Computed values

When tetragonal (P42/nmc) Hf0.5Zr0.5O2 with Eu on 6.25% of the cation sites and compensating vacancies on 1.56% of the O sites (stress-free, one quasi-random Hf15Zr15Eu2O63 cell) is calculated with HSE06 on r²SCAN+rVV10 geometries (remark: not checked against measurements; 4f levels left out), the calculated electronic band gap (counting any defect levels) is 5.8 eV.
When Ga/La co-substituted AlN in the layered hexagonal phase, kept flat, with cation-site fractions of 16.7% and 16.7%, respectively (stress-free, one quasi-random Al32Ga8La8N48 cell) is calculated with DFT (r2SCAN) (remark: the same calculation in HSE06 missed its lab check), the calculated electronic band gap (counting any defect levels) is 2.1 eV.
We ran DFT-PBEsol on tetragonal (P42/nmc) HfO2 with Al on 3.12% of the cation sites and H on 1.56% of the anion sites (stress-free, one quasi-random Hf31AlO63H cell) (remark: not checked against measurements; the tetragonal cell is distorted, and is tetragonal only on average) and found that its calculated electronic band gap (counting any defect levels) is 4.3 eV.
When charge-compensated Gd-doped tetragonal ZrO₂ (P42/nmc) with Gd on 12.5% of cation sites and vacancies on 3.12% of O sites (clamped to the polar phase's (001) plane at 0% biaxial strain, in its own lowest orientation, one quasi-random Zr28Gd4O62 cell) is calculated with DFT (LDA) (remark: not checked against measurements; the tetragonal cell is distorted, and is tetragonal only on average; 4f levels left out), the calculated electronic band gap (counting any defect levels) is 3.9 eV.
We ran HSE06 on r²SCAN+rVV10 geometries on Zn-Zr co-doped wurtzite AlN with 8.33% Zn and 8.33% Zr on the cation sites ((0001) film at -1% biaxial strain, one quasi-random Al40Zn4Zr4N48 cell, uniform polarization reversal through the layered hexagonal structure) and found that its calculated electronic band gap (at the transition state) is 2.9 eV.
When Zn-Hf co-doped wurtzite GaN with 8.33% Zn and 8.33% Hf on the cation sites ((0001) film at -2% biaxial strain, one quasi-random Ga40Zn4Hf4N48 cell, lowest unconstrained path found for polarization reversal in 48 formula units) is calculated with HSE06 on r²SCAN+rVV10 geometries, the calculated electronic band gap (at the transition state) is 2.9 eV.
When Hf₀.₅Zr₀.₅O₂ in the polar orthorhombic Pca2_1 structure with S substituted on 1.56% of the anion sites (stress-free, one quasi-random Hf16Zr16O63S cell, uniform polarization reversal through the tetragonal structure) is calculated with HSE06 on r²SCAN+rVV10 geometries, the calculated electronic band gap (at the transition state) is 4.9 eV.
When polar orthorhombic (Pca21) HfO2 with Sr on 6.25% of the cation sites and Mo on 6.25% of the cation sites (stress-free, one quasi-random Hf28Sr2Mo2O64 cell) is calculated with r²SCAN+rVV10 (remark: not checked against measurements), the calculated electronic band gap (counting any defect levels) is 2.1 eV.
When Si,Ce co-doped antipolar orthorhombic Pbca Hf₀.₅Zr₀.₅O₂ with 3.12% Si and 3.12% Ce on the cation sites (stress-free, one quasi-random Hf15Zr15SiCeO64 cell) is calculated with DFT (r2SCAN) (remark: not checked against measurements), the calculated electronic band gap (counting any defect levels) is 2.3 eV.
We ran rev-vdW-DF2 with spin-orbit coupling on a bilayer of α-In2Se3-type Ga2Te3 (fourfold side down) in AbBcA BcCaB stacking (sites lettered from the bottom, anions in capitals) (remark: not checked against measurements; rough, as the gap is nearly or fully closed; a layer's own planes slip at some shifts, so it may keep its form only by symmetry; a negative gap means that bands overlap) and found that its calculated electronic band gap is -0.1 eV.
We ran HSE06 on r²SCAN+rVV10 geometries on a bilayer of H-WSTe (S-W-Te from the bottom) in AbA CaC stacking (sites lettered from the bottom, anions in capitals) (remark: not checked against measurements) and found that its calculated electronic band gap is 0.3 eV.
We ran HSE06 on r²SCAN+rVV10 geometries on non-polar orthorhombic (Pbcn) HfO2 with Sr on 3.12% of the cation sites, compensating vacancies on 1.56% of the O sites and uncompensated vacancies on 3.12% of the O sites (stress-free, one quasi-random Hf31SrO61 cell) (remark: not checked against measurements; an electronic state is unsure) and found that its calculated electronic band gap (counting any defect levels) is 1.6 eV.
When tetragonal (P42/nmc) Hf0.5Zr0.5O2 with Sr on 6.25% of the cation sites and compensating vacancies on 3.12% of the O sites (clamped to the polar phase's (001) plane at +2% biaxial strain, in its own lowest orientation, one quasi-random Hf15Zr15Sr2O62 cell) is calculated with HSE06 on r²SCAN+rVV10 geometries (remark: not checked against measurements; the tetragonal cell is distorted, and is tetragonal only on average), the calculated electronic band gap (counting any defect levels) is 5.6 eV.
When antipolar orthorhombic Pbca HfO₂ with a scandium cation fraction of 6.25% and a compensating oxygen-vacancy concentration of 1.56% of O sites (clamped to the polar phase's (111) plane at +3% biaxial strain, in its own lowest orientation, one quasi-random Hf30Sc2O63 cell) is calculated with DFT-PBEsol (remark: not checked against measurements), the calculated electronic band gap (counting any defect levels) is 3.6 eV.
We ran HSE06 on r²SCAN+rVV10 geometries on Sc-doped polar orthorhombic Hf₀.₅Zr₀.₅O₂ (Pca2₁) with Sc on 12.5% of cation sites and charge-compensating vacancies on 3.12% of O sites (clamped to the polar phase's (001) plane at -2% biaxial strain, in its own lowest orientation, one quasi-random Hf14Zr14Sc4O62 cell) (remark: not checked against measurements) and found that its calculated electronic band gap (counting any defect levels) is 5.2 eV.
We ran HSE06 on r²SCAN+rVV10 geometries on Mg-Si co-doped wurtzite AlN with 8.33% Mg and 8.33% Si on the cation sites ((0001) film at -2% biaxial strain, one quasi-random Al40Mg4Si4N48 cell, uniform polarization reversal through the layered hexagonal structure) and found that its calculated electronic band gap (at the transition state) is 4.7 eV.
We ran HSE06 on r²SCAN+rVV10 geometries on the perovskite phase of KTaO₃ ((110) film at +2% biaxial strain, space group Cmm2) (remark: not checked against measurements) and found that its calculated electronic band gap is 3.5 eV.
We ran DFT-PBEsol on Ti-doped Pbcn HfO₂ (6.25 cat.% Ti) (clamped to the polar phase's (001) plane at +1% biaxial strain, in its own lowest orientation, one quasi-random Hf30Ti2O64 cell) (remark: not checked against measurements) and found that its calculated electronic band gap (counting any defect levels) is 3.2 eV.
When rock salt AlN with Si on 4.17% of the cation sites and C on 4.17% of the anion sites (stress-free, one quasi-random Al46Si2C2N46 cell) is calculated with HSE06 on r²SCAN+rVV10 geometries (remark: this method missed its lab check), the calculated electronic band gap (counting any defect levels) is 5.0 eV.
When rock-salt MgO with 2 Nb and 6 Li on Mg sites in a 16-formula-unit supercell (lowest arrangement found, stress-free, space group Fmmm) is calculated with DFT (LDA) (remark: not checked against measurements), the calculated electronic band gap is 3.2 eV.
We ran DFT (LDA) on Li-Si co-doped wurtzite AlN with 2.08% Li and 4.17% Si on the cation sites (stress-free, one quasi-random Al45Si2LiN48 cell) (remark: the same calculation in HSE06 missed its lab check) and found that its calculated electronic band gap (counting any defect levels) is 3.6 eV.
When Sr-doped polar orthorhombic Hf₀.₅Zr₀.₅O₂ (Pca2₁) with Sr on 3.12% of cation sites and charge-compensating vacancies on 1.56% of O sites ((001) film at +3% biaxial strain, one quasi-random Zr16Hf15SrO63 cell, lowest unconstrained path found for polarization reversal in 32 formula units) is calculated with HSE06 on r²SCAN+rVV10 geometries, the calculated electronic band gap (at the transition state) is 5.1 eV.
When antipolar orthorhombic Pbca Hf₀.₅Zr₀.₅O₂ (clamped to the polar phase's (101) plane at -3% biaxial strain, in its own lowest orientation, one quasi-random Hf16Zr16O64 cell) is calculated with DFT (LDA) (remark: not checked against measurements), the calculated electronic band gap is 4.0 eV.
When charge-compensated Be-doped tetragonal HfO₂ (P42/nmc) with Be on 3.12% of cation sites and vacancies on 1.56% of O sites (clamped to the polar phase's (111) plane at -2% biaxial strain, in its own lowest orientation, one quasi-random Hf31BeO63 cell) is calculated with DFT (LDA) (remark: not checked against measurements; the tetragonal cell is distorted, and is tetragonal only on average), the calculated electronic band gap (counting any defect levels) is 4.2 eV.